- α-quartz SiO2, B–Na defect pair (B_Si–Na_i), q = +1, point group C1: PBEsol at r2SCAN's lattice interatomic distance d_B–O from the defect B, averaged over 3 adjacent O atoms 1.378 Å